[LAK on r2SCAN geometries] amorphous In-Ga-O with In:Ga = 1:1, O atom (bonded to 1 In and 2 Ga; 3.39 Å from the defect) at an O vacancy holding two H (charge +2; as one H on metal and a hydroxyl; the missing O was bonded to 1 In and 2 Ga; nearest metals Ga at 1.6 Å, In at 2.1 Å, Ga at 2.7 Å, Ga at 3.0 Å and In at 3.2 Å) (remark: such values missed their lab check; a learned potential made the glass): NQCC C_Q for ¹⁷O = 5.42 MHz
[DFT (r2SCAN)] In-Ga-Zn oxide (amorphous, 2:1:3 metal atomic ratio), O atom (bonded to 1 Ga and 2 Zn; to 1 In, 1 Ga and 1 Zn without the defect; 3.02 Å from the defect) at interstitial H (charge -1; as a hydroxyl; nearest metals Zn at 2.4 Å, Ga at 2.5 Å, In at 2.7 Å, In at 2.7 Å and In at 2.7 Å) (remark: such values missed their lab check; a learned potential made the glass; metals trap two of the electrons, and in HSE06 such forms are almost never as stable as charge +1; includes a lasting rearrangement of the glass): NQCC C_Q for ¹⁷O = -1.61 MHz, asymmetry parameter η of the electric field gradient tensor = 0.55
[HSE06 on r2SCAN geometries] amorphous In-Ga oxide (In:Ga = 1:2), O atom (bonded to 2 In and 1 Ga; 3.87 Å from the defect) at an O vacancy holding one H (charge -1; as H on metal; the missing O was bonded to 2 In and 2 Ga; nearest metals Ga at 1.9 Å, Ga at 2.4 Å, In at 2.5 Å, In at 2.6 Å and In at 2.7 Å) (remark: such values missed their lab check; a learned potential made the glass; metals trap two of the electrons, and in HSE06 such forms are almost never as stable as charge +1): NQCC C_Q for ¹⁷O = 6.09 MHz
[LAK on r2SCAN geometries] low-density a-InGaZnO₄ model with ρ = 5.53 g·cm⁻³, O atom (bonded to 1 In, 1 Ga and 2 Zn; to 1 Ga and 2 Zn without the defect; 3.66 Å from the defect) at an O vacancy holding one H (charge +1; as H on metal; the missing O was bonded to 1 In, 2 Ga and 1 Zn; nearest metals Ga at 1.7 Å, In at 2.5 Å, Ga at 2.6 Å, Zn at 2.7 Å and Ga at 3.4 Å) (remark: such values missed their lab check; a learned potential made the glass): NQCC C_Q for ¹⁷O = 4.73 MHz
[DFT (r2SCAN)] In-Ga-Zn oxide (amorphous, 2:1:1 metal atomic ratio), O atom (bonded to 2 Ga and 1 Zn; 2.96 Å from the defect) at an O vacancy holding two H (charge +2; as one H on metal and a hydroxyl; the missing O was bonded to 2 Ga and 1 Zn; nearest metals Ga at 1.8 Å, Ga at 1.9 Å, Zn at 2.1 Å, Ga at 2.5 Å and Ga at 3.7 Å) (remark: such values missed their lab check; a learned potential made the glass): NQCC C_Q for ¹⁷O = 4.82 MHz, asymmetry parameter η of the electric field gradient tensor = 0.86
[LAK on r2SCAN geometries] In-Ga-Zn oxide (amorphous, 1:3:2 metal atomic ratio), O atom (neighbours Ga at 1.86 Å (which has 4 O), Ga at 1.92 Å (4 O), Ga at 1.95 Å (3 O); 2.98 Å from the defect) at an O vacancy (charge 0; the missing O was bonded to 2 Ga and 1 Zn; nearest metals Ga at 1.6 Å, Ga at 1.7 Å, Zn at 1.8 Å, Ga at 3.7 Å and Zn at 3.9 Å) (remark: such values missed their lab check; a learned potential made the glass): NQCC C_Q for ¹⁷O = 5.42 MHz, asymmetry parameter η of the electric field gradient tensor = 0.22
[HSE06 on r2SCAN geometries] amorphous Ga-Zn-O with Ga:Zn = 1:5, O atom (bonded to 1 Ga and 2 Zn; 2.96 Å from the defect) at an O vacancy (charge 0; the missing O was bonded to 4 Zn; nearest metals Zn at 1.4 Å, Zn at 1.9 Å, Zn at 1.9 Å, Ga at 3.3 Å and Zn at 3.5 Å) (remark: such values missed their lab check; a learned potential made the glass): NQCC C_Q for ¹⁷O = 3.25 MHz
[DFT (r2SCAN)] In-Ga-Zn oxide (amorphous, 3:1:1 metal atomic ratio), O atom (bonded to 3 In; 2.97 Å from the defect) at an O vacancy (charge +2; the missing O was bonded to 2 In, 1 Ga and 1 Zn; nearest metals Zn at 2.1 Å, In at 2.5 Å, In at 2.5 Å, Ga at 2.7 Å and In at 3.5 Å) (remark: such values missed their lab check; a learned potential made the glass; includes a lasting rearrangement of the glass): NQCC C_Q for ¹⁷O = 4.86 MHz, asymmetry parameter η of the electric field gradient tensor = 0.43
[DFT (r2SCAN)] amorphous In-Ga-O with In:Ga = 3:1, O atom (bonded to 2 In and 1 Ga; 3.73 Å from the defect) at interstitial H (charge -1; as a hydroxyl; nearest metals In at 2.6 Å, Ga at 2.8 Å, Ga at 2.8 Å, In at 2.9 Å and Ga at 3.0 Å) (remark: such values missed their lab check; a learned potential made the glass; it may ionize in a larger cell; metals trap two of the electrons, and in HSE06 such forms are almost never as stable as charge +1): NQCC C_Q for ¹⁷O = 5.68 MHz, asymmetry parameter η of the electric field gradient tensor = 0.61
[DFT (r2SCAN)] amorphous In-Zn-O with In:Zn = 1:2, O atom (bonded to 3 Zn at 1.85 to 1.94 Å), undefected host, quenched structure no. 2 (remark: such values missed their lab check; a learned potential made the glass): NQCC C_Q for ¹⁷O = 4.59 MHz, asymmetry parameter η of the electric field gradient tensor = 0.46
[LAK on r2SCAN geometries] In-Ga-Zn oxide (amorphous, 1:1:4 metal atomic ratio), O atom (bonded to 1 In, 1 Ga and 1 Zn; 3.84 Å from the defect) at an O vacancy (charge 0; the missing O was bonded to 1 Ga and 2 Zn; nearest metals Ga at 1.5 Å, Zn at 1.7 Å, Zn at 1.7 Å, Zn at 3.4 Å and Zn at 3.4 Å) (remark: such values missed their lab check; a learned potential made the glass): NQCC C_Q for ¹⁷O = 4.66 MHz
[DFT (r2SCAN)] a-Ga₂O₃, O atom (bonded to 4 Ga; 2.94 Å from the defect) at interstitial H (charge +1; as a hydroxyl; nearest metals Ga at 2.5 Å, Ga at 2.7 Å, Ga at 2.8 Å, Ga at 2.8 Å and Ga at 2.8 Å) (remark: such values missed their lab check; a learned potential made the glass): NQCC C_Q for ¹⁷O = -1.02 MHz, asymmetry parameter η of the electric field gradient tensor = 0.79
[DFT (r2SCAN)] amorphous In-Zn-O with In:Zn = 1:5, O atom (bonded to 5 Zn; to 1 In and 3 Zn without the defect; 3.52 Å from the defect) at interstitial H (charge +1; as a hydroxyl; nearest metals Zn at 2.4 Å, Zn at 2.4 Å, Zn at 2.4 Å, Zn at 2.5 Å and Zn at 2.5 Å) (remark: such values missed their lab check; a learned potential made the glass): NQCC C_Q for ¹⁷O = -1.60 MHz, asymmetry parameter η of the electric field gradient tensor = 0.78
[LAK on r2SCAN geometries] In-Ga-Zn oxide (amorphous, 3:1:2 metal atomic ratio), O atom (bonded to 3 In and 1 Zn at 2.02 to 2.26 Å) (the 3rd highest in coupling of 3 such), undefected host, quenched structure no. 4 (remark: such values missed their lab check; a learned potential made the glass): NQCC C_Q for ¹⁷O = -1.94 MHz
[DFT (r2SCAN)] In-Ga-Zn oxide (amorphous, 10:1:1 metal atomic ratio), O atom (bonded to 3 In; 2.79 Å from the defect) at an O vacancy (charge +2; the missing O was bonded to 4 In; nearest metals In at 2.1 Å, In at 2.4 Å, In at 2.6 Å, In at 2.6 Å and Zn at 3.4 Å) (remark: such values missed their lab check; a learned potential made the glass): NQCC C_Q for ¹⁷O = 4.49 MHz, asymmetry parameter η of the electric field gradient tensor = 0.69
[HSE06 on r2SCAN geometries] In-Ga-Zn oxide (amorphous, 1:3:6 metal atomic ratio), O atom (bonded to 4 Zn; 2.90 Å from the defect) at an O vacancy (charge 0; the missing O was bonded to 2 Ga and 1 Zn; nearest metals Ga at 1.3 Å, Ga at 1.3 Å, Zn at 3.0 Å, Zn at 3.0 Å and Zn at 3.5 Å) (remark: such values missed their lab check; a learned potential made the glass; includes a lasting rearrangement of the glass; the sign means little, as η is near 1): NQCC C_Q for ¹⁷O = -3.52 MHz